DFT results

rev-vdW-DF2 run on reaction of adsorbed AlI with adsorbed H to form adsorbed Al and adsorbed HI on Mo(110) (remark: this method puts whole depositions too far uphill) finished: reaction energy with each species adsorbed separately = 1.97 eV
r2SCAN+rVV10//rev-vdW-DF2 run on the reaction CH3C(C)C(CH2)CH3* → CH3C(CH2)C(C)CH2* + H* on Ru(10-15) (remark: not checked against measurements) finished: reaction energy with each species adsorbed separately = -0.47 eV